{"compound": "PtPdSi₂", "space_group": "P2₁/m", "system": "(010) surface plane, film 5.3 angstroms in thickness", "method": "PBEsol", "average nearest-neighbor distance [Å]": 2.382, "distance between the top and bottom atomic planes of the slab [Å]": 3.406, "minimum distance between any two atoms [Å]": 2.357}
{"compound": "CoCuGaAs", "space_group": "Pmn2₁", "system": "(010) surface plane, film 17.3 angstroms in thickness", "method": "PBE", "average nearest-neighbor distance [Å]": 2.382, "distance between the top and bottom atomic planes of the slab [Å]": 16.77, "minimum distance between any two atoms [Å]": 2.268}
{"compound": "CoRu", "space_group": "P4/mmm", "system": "(110) surface, 10.8 Å film", "method": "PBEsol", "average nearest-neighbor distance [Å]": 2.470, "distance between the top and bottom atomic planes of the slab [Å]": 8.998, "minimum distance between any two atoms [Å]": 2.416}
{"compound": "ordered Sc₀.₈Al₀.₂N", "space_group": "C2/m", "system": "(100) surface plane, film 4.5 angstroms in thickness", "method": "PBE", "average nearest-neighbor distance [Å]": 1.970, "distance between the top and bottom atomic planes of the slab [Å]": 3.005, "minimum distance between any two atoms [Å]": 1.895}
{"compound": "L10 AuCu", "space_group": "P4/mmm", "system": "(110) surface plane, film 8.0 angstroms in thickness", "method": "PBEsol", "average nearest-neighbor distance [Å]": 2.642, "distance between the top and bottom atomic planes of the slab [Å]": 6.001, "minimum distance between any two atoms [Å]": 2.626}
{"compound": "TaWS4", "space_group": "Cm", "system": "sheet, 2 layers", "method": "PBE+D3(BJ)", "average nearest-neighbor distance [Å]": 2.425, "out-of-plane distance between the outermost atoms [Å]": 9.100, "average layer-to-layer distance [Å]": 5.940}
{"compound": "fluorite-type Al2Cu", "space_group": "Fm-3m", "system": "(110) surface, 6.1 Å film", "method": "PBEsol", "average nearest-neighbor distance [Å]": 2.473, "distance between the top and bottom atomic planes of the slab [Å]": 4.030, "minimum distance between any two atoms [Å]": 2.471}
{"compound": "beta-Ge₃N₄", "system": "(0001) surface plane, film 4.6 angstroms in thickness", "method": "PBEsol", "average nearest-neighbor distance [Å]": 1.786, "distance between the top and bottom atomic planes of the slab [Å]": 3.834, "minimum distance between any two atoms [Å]": 1.728}
{"compound": "ZrV₂CN₂", "space_group": "P3m1", "system": "(112̄0) surface plane, film 4.5 angstroms in thickness", "method": "PBEsol", "average nearest-neighbor distance [Å]": 1.994, "distance between the top and bottom atomic planes of the slab [Å]": 3.193, "minimum distance between any two atoms [Å]": 1.904}
{"compound": "La₂YLuO₆", "space_group": "Cm", "system": "(010) surface plane, film 5.7 angstroms in thickness", "method": "PBE", "average nearest-neighbor distance [Å]": 2.189, "distance between the top and bottom atomic planes of the slab [Å]": 4.557, "minimum distance between any two atoms [Å]": 2.001}
{"compound": "Co₂NiSi₆", "space_group": "Immm", "system": "(100) surface plane, film 3.8 angstroms in thickness", "method": "PBEsol", "average nearest-neighbor distance [Å]": 2.279, "distance between the top and bottom atomic planes of the slab [Å]": 2.100, "minimum distance between any two atoms [Å]": 2.268}
{"compound": "WGeSi", "space_group": "I4mm", "system": "(110) surface, 11.6 Å film", "method": "PBE", "average nearest-neighbor distance [Å]": 2.567, "distance between the top and bottom atomic planes of the slab [Å]": 9.716, "minimum distance between any two atoms [Å]": 2.496}
{"compound": "Fe", "system": "(001)-cut slab, t ≈ 7 Å, outermost Fe atoms replaced with Mn", "method": "PBE", "average nearest-neighbor distance [Å]": 2.454, "out-of-plane distance between the outermost atoms [Å]": 5.674, "shortest interatomic distance between a substituted site and the remainder of the film [Å]": 2.484}
{"compound": "2H β-GaSe", "system": "free-standing 2D crystal, 1-layer", "method": "PBE+D3(BJ)", "average nearest-neighbor distance [Å]": 2.462, "out-of-plane distance between the outermost atoms [Å]": 4.817, "unit cell dimension a [Å]": 3.770}
{"compound": "Nb₃MoS₈", "space_group": "Cm", "system": "free-standing 2D crystal, 2 layers thick", "method": "PBE+D3(BJ)", "average nearest-neighbor distance [Å]": 2.438, "out-of-plane distance between the outermost atoms [Å]": 9.067, "average layer-to-layer distance [Å]": 5.913}
{"compound": "HfNbCN", "space_group": "P3m1", "system": "(112̄0) surface plane, film 6.2 angstroms in thickness", "method": "PBEsol", "average nearest-neighbor distance [Å]": 2.093, "distance between the top and bottom atomic planes of the slab [Å]": 4.629, "minimum distance between any two atoms [Å]": 2.010}
{"compound": "HfTe₃", "space_group": "P2₁/m", "system": "free-standing 2D crystal, 3 layers thick", "method": "PBE+D3(BJ)", "average nearest-neighbor distance [Å]": 2.889, "out-of-plane distance between the outermost atoms [Å]": 26.34, "average layer-to-layer distance [Å]": 9.818}
{"compound": "ordered Ta₀.₅Nb₀.₅C", "space_group": "R3̄m", "system": "(112̄0) surface plane, film 6.3 angstroms in thickness", "method": "r²SCAN", "average nearest-neighbor distance [Å]": 2.111, "distance between the top and bottom atomic planes of the slab [Å]": 4.704, "minimum distance between any two atoms [Å]": 2.059}
{"compound": "TiNbCN", "space_group": "R3m", "system": "(112̄0) surface plane, film 9.2 angstroms in thickness", "method": "PBEsol", "average nearest-neighbor distance [Å]": 2.076, "distance between the top and bottom atomic planes of the slab [Å]": 7.713, "minimum distance between any two atoms [Å]": 1.970}
{"compound": "MoTi", "space_group": "Pm3̄m", "system": "(110) surface plane, film 8.8 angstroms in thickness", "method": "PBEsol", "average nearest-neighbor distance [Å]": 2.623, "distance between the top and bottom atomic planes of the slab [Å]": 6.469, "minimum distance between any two atoms [Å]": 2.603}
{"compound": "wurtzite AlN", "space_group": "P63mc", "system": "(10-10) surface, 5.4 Å film", "method": "PBE", "average nearest-neighbor distance [Å]": 1.807, "distance between the top and bottom atomic planes of the slab [Å]": 3.538, "minimum distance between any two atoms [Å]": 1.784}
{"compound": "MgScPtSi", "space_group": "P63mc", "system": "(10-10) surface, 11.2 Å film", "method": "PBEsol", "average nearest-neighbor distance [Å]": 2.556, "distance between the top and bottom atomic planes of the slab [Å]": 10.02, "minimum distance between any two atoms [Å]": 2.332}
{"compound": "BiInAsSb", "space_group": "R3m", "system": "(11-20) surface, 4.1 Å film", "method": "PBEsol", "average nearest-neighbor distance [Å]": 2.753, "distance between the top and bottom atomic planes of the slab [Å]": 2.860, "minimum distance between any two atoms [Å]": 2.650}
{"compound": "MnFeP₂S₆", "space_group": "C2", "system": "free-standing 2D crystal, 2 layers thick", "method": "rev-vdW-DF2", "average nearest-neighbor distance [Å]": 2.141, "out-of-plane distance between the outermost atoms [Å]": 9.470, "average layer-to-layer distance [Å]": 6.317}
{"compound": "CoIr₂", "space_group": "C2/c", "system": "(001) surface plane, film 6.5 angstroms in thickness", "method": "PBEsol", "average nearest-neighbor distance [Å]": 2.569, "distance between the top and bottom atomic planes of the slab [Å]": 4.258, "minimum distance between any two atoms [Å]": 2.556}
{"compound": "Ta2NbSi6", "space_group": "C222", "system": "(001) surface, 13.1 Å film", "method": "r²SCAN", "average nearest-neighbor distance [Å]": 2.580, "distance between the top and bottom atomic planes of the slab [Å]": 11.13, "minimum distance between any two atoms [Å]": 2.529}
{"compound": "La₂ScAlO₆", "space_group": "R3̄", "system": "(112̄0) surface plane, film 8.4 angstroms in thickness", "method": "PBE", "average nearest-neighbor distance [Å]": 2.011, "distance between the top and bottom atomic planes of the slab [Å]": 7.571, "minimum distance between any two atoms [Å]": 1.834}
{"compound": "ordered PbSe₀.₇₅Te₀.₂₅", "space_group": "C2/m", "system": "(100) surface plane, film 7.1 angstroms in thickness", "method": "PBEsol", "average nearest-neighbor distance [Å]": 2.859, "distance between the top and bottom atomic planes of the slab [Å]": 6.605, "minimum distance between any two atoms [Å]": 2.692}
{"compound": "GeSi₃C₃Sn", "space_group": "P3m1", "system": "(112̄0) surface plane, film 5.1 angstroms in thickness", "method": "PBE", "average nearest-neighbor distance [Å]": 1.910, "distance between the top and bottom atomic planes of the slab [Å]": 4.692, "minimum distance between any two atoms [Å]": 1.585}
{"compound": "Mo₃S₅Se", "space_group": "Cm", "system": "free-standing 2D crystal, 2 layers thick", "method": "PBE+D3(BJ)", "average nearest-neighbor distance [Å]": 2.412, "out-of-plane distance between the outermost atoms [Å]": 9.403, "average layer-to-layer distance [Å]": 6.091}
{"compound": "TiAg", "space_group": "P4/nmm", "system": "(100) surface plane, film 4.3 angstroms in thickness", "method": "LDA", "average nearest-neighbor distance [Å]": 2.646, "distance between the top and bottom atomic planes of the slab [Å]": 2.908, "minimum distance between any two atoms [Å]": 2.426}
{"compound": "AlSb", "space_group": "I4̄m2", "system": "(100) surface plane, film 13.7 angstroms in thickness", "method": "PBE", "average nearest-neighbor distance [Å]": 2.798, "distance between the top and bottom atomic planes of the slab [Å]": 11.07, "minimum distance between any two atoms [Å]": 2.753}